DFT results

r2SCAN predicts that gold replacing carbon (AuC) in β-silicon carbide (charge +1) (remark: rough, as its electronic state depends on the k-points) has a displacement of Au from the lattice site of 0.40 Å.
HSE06 predicts that Cl on O's site next to La on Zr's site in monoclinic ZrO2 in P21/c (charge -1, spin 1/2, on the O site with 3 Zr at a mean 2.09 Å, about C1 symmetry, nucleus: Zr with 7 O at 2.06 to 2.30 Å, 3.09 Å from the atom with the most spin) (remark: hardly checked against measurements for such a metal; much of the isotropic part may be the PAW potential's error; the isotropic part is numerically unsure by about 3 MHz; the orbital term is left out, and may be large; the isotropic part lacks core polarization) has a principal ⁹¹Zr hyperfine value (smallest in size) of 16.0 MHz, a principal ⁹¹Zr hyperfine value (middle in size) of 33.0 MHz and a principal ⁹¹Zr hyperfine value (largest in size) of 41.1 MHz.
HSE06 on r²SCAN geometries predicts that Ge (Fd-3m) with S on 0.781% of the Ge sites (3.4×10²⁰ cm⁻³) (periodic array of neutral dopants, at the undoped r2SCAN lattice, no spin-orbit coupling, conduction band edge taken at L) (remark: not checked against measurements; its carriers are neither clearly free nor bound) has a shift on doping of the lowest level into which the conduction band edge splits of -0.762 eV, a spectral weight of the lowest level into which the conduction band edge splits of 8 %, a shift on doping of the second-lowest level into which the conduction band edge splits of -0.047 eV, a spectral weight of the second-lowest level into which the conduction band edge splits of 79 %, a shift on doping of the third-lowest level into which the conduction band edge splits of 0.216 eV and a spectral weight of the third-lowest level into which the conduction band edge splits of 9 %.
DD-r²SCAN gives osmium replacing gallium (OsGa) in zinc-blende gallium(III) phosphide (net spin 0 μB at charge +1 and 1 μB at charge 0) (remark: such values missed their lab check) a relaxation energy (charge +1, from the geometry of charge 0) of 0.19 eV, a Huang Rhys factor (charge +1, from the geometry of charge 0) of 9.5, an effective phonon energy (charge +1, along the +1/0 configuration coordinate) of 18 meV, a relaxation energy (charge 0, from the geometry of charge +1) of 0.19 eV, a Huang Rhys factor (charge 0, from the geometry of charge +1) of 9.5 and an effective phonon energy (charge 0, along the +1/0 configuration coordinate) of 19 meV.
HSE06 ΔSCF on r²SCAN+rVV10 geometries gives a C atom (in C7H7O; bonded to H and 2 C; one of 5 alike) of reacted benzaldehyde (turned into C7H7O (with H from the slab, on Si)) on H:Si₀.₅Ge₀.₅(100)-(2×1) with both atoms of every dimer singly H-terminated (coverage 0.82 per nm²) (remark: not checked against measurements; one random arrangement of the alloy; other products may be lower) a core-level C 1s binding-energy shift (relative to C bonded to H and 2 C in gaseous benzaldehyde, a mean over 5 such atoms) of -1.53 eV.
r2SCAN gives vanadium replacing silicon in trinickel silicide in Pm3̄m, cubic a Bader charge of V of 1.16 e, a magnetic moment of V of 0 μB, a relaxation volume of 1.7 Å³ and a shortest V-Ni distance of 2.45 Å.
PBEsol on HSE06 geometries gives a complex of yttrium replacing zirconium and yttrium replacing zirconium (YZr–YZr) in ordered Hf₀.₅Zr₀.₅O₂ in Pc, monoclinic (polar orthorhombic phase, Hf and Zr in alternate (001) planes, charge -1, spin 1/2, about C1 symmetry, nucleus: Hf with 7 O at 2.05 to 2.21 Å, 2.17 Å from the atom with the most spin) (remark: this charge is never the stable one; the isotropic part lacks core polarization) an isotropic ¹⁷⁷Hf hyperfine coupling a of -14.6 MHz and an axial ¹⁷⁷Hf hyperfine coupling b (A∥ = a + 2b) of 0.41 MHz.
PBE0-D3(BJ) on r²SCAN+rVV10 geometries predicts that the reaction Zr-O + H2 → Zr-H + H-O of one molecule with one Zr-O bond in vitreous Zr₂Al₂O₇ (at one 2.12 Å bond picked for a low transition state, with the attacked Zr bonded to 6 O, and the leaving O to 2 Al and 1 Zr at angles of 108° and 130° to the bond) (remark: the same calculation in r2SCAN+rVV10 missed its lab check on reaction energies; a learned potential made the glass; other bonds change too; the search is unsure in glasses with a metal; the attacked bond doesn't fully break) has a reaction energy (from the free gas and the empty glass, negative if favourable) of 1.05 eV.
PBEsol (partly with r²SCAN force constants) + T-matrix gives hydrogen replacing selenium (HSe) in zinc-blende ZnSe in F4̄3m, cubic (charge +1, H relaxed off the site) (remark: not checked against measurements; the defect's scattering is probably a little low; a charged defect's resonance can depend on the cell's size) a lowest resonant phonon-scattering frequency (sharp or broad, from the scattering phase shifts) of 2.2 THz.
LAK on r²SCAN geometries gives an O atom (bonded to 2 Ga and 2 Zn; 3.57 Å from the defect) at an O vacancy (charge 0; the missing O was bonded to 2 Ga and 2 Zn; nearest metals Zn at 2.1 Å, Ga at 2.2 Å, Ga at 2.2 Å, Zn at 2.3 Å and Ga at 3.5 Å) in a-GaZnO (Ga:Zn = 2:1) (remark: such values missed their lab check; a learned potential made the glass) a quadrupole coupling C_Q of ¹⁷O of -2.92 MHz.
ωB97M-V with measured sublimation enthalpies and rev-vdW-DF2's formation energy of the solid gives the gas–solid reaction Ti(C₆H₆)₂(g) + 2 SiHCl₃(g) → TiSi(s) + 2 C₆H₆(g) + SiCl₄(g) + 2 HCl(g), written per Ti(C₆H₆)₂ molecule (remark: this method missed its lab check) a reaction enthalpy at 298 K of -0.85 eV.
HSE06 on r²SCAN+rVV10 geometries predicts that an antiparallel bilayer of WGe2N4 in AbBcBbA BaAcAaB stacking (sites lettered from the bottom, anions in capitals) (remark: not checked against measurements) has a valence band maximum relative to the vacuum above (at Γ) of -5.488 eV, a share of the valence band maximum on layer 1 from the bottom of 50 %, a share of the valence band maximum on layer 2 from the bottom of 50 %, a conduction band minimum relative to the vacuum above (at K) of -3.837 eV, a share of the conduction band minimum on layer 1 from the bottom of 50 % and a share of the conduction band minimum on layer 2 from the bottom of 50 %.
rev-vdW-DF2 predicts that the band of the Si-O stretch of OH bonded to Si (mixed with the bend of OH bonded to Si; motion of the slab's own bonds; the higher in wavenumber of 2 such; one mode per cell) at the reacting site before the step O-SiMe3* + ZrCp(NMe2)3 → O-Zr(C5H5)(NMe2)2* + SiMe3(NMe2) (earlier: SiMe3(NMe2) binds at O-H and loses NMe2 as HNMe2) on α-cristobalite SiO₂(101) surface with 4.9 single silanol groups per nm² (1.6 nm² cell) (remark: such values missed their lab check in r2SCAN+rVV10) has a harmonic wavenumber of 928 cm-1.
r2SCAN gives an O atom (neighbours Zn at 1.99 Å (which has 4 O), Zn at 2.00 Å (4 O), In at 2.33 Å (6 O), In at 2.42 Å (6 O), In at 2.58 Å (6 O); 2.69 Å from the defect) at an O vacancy holding one H (charge -1; as H on metal; the missing O was bonded to 1 In and 3 Zn; nearest metals Zn at 2.0 Å, Zn at 2.2 Å, In at 2.2 Å, Zn at 2.4 Å and Zn at 3.2 Å) in amorphous oxide with a metal composition of In:Ga:Zn = 2:1:3 (remark: not checked against measurements; a learned potential made the glass; it may ionize in a larger cell; metals trap two of the electrons, and in HSE06 such forms are almost never as stable as charge +1; without the cell's charged background, about 0.2 eV higher per unit of positive charge; with the core hole its sign may differ) an initial-state O 1s binding-energy shift (relative to its element's mean in the defect-free film) of -0.06 eV and an initial-state O 1s binding-energy shift (relative to the same atom without the defect) of 0.34 eV.
HSE06-D3(BJ)//r²SCAN+rVV10 gives the etch step Br2(g) → Br (on a further Ge and a further Ge) + Br (on a further H), with the surface's Ge-Ge and Ge-H parted, which frees HBr (the first reaction of Br2 near the Ge-Ge back bond of (*Ge)(*GeH)2GeH) on Ge(110):H (1 H per top Ge) (1.36 nm² cell) (remark: not checked against measurements) an adsorption energy before reaction (negative if bound) of -0.39 eV and a reaction energy (from the separated reactants to the product) of -0.56 eV.
DD-r²SCAN predicts that vanadium replacing zinc in zinc-blende ZnS in F4̄3m, cubic (net spin 2 μB at charge +1 and 3 μB at charge 0) (remark: such barriers missed their lab check, and real ones can be far lower) has a Marcus capture barrier (electron capture at charge +1) of 1.10 eV, a classical capture barrier from the configuration-coordinate curves (hole capture at charge 0) of 1.00 eV and a Marcus capture barrier (hole capture at charge 0) of 0.92 eV.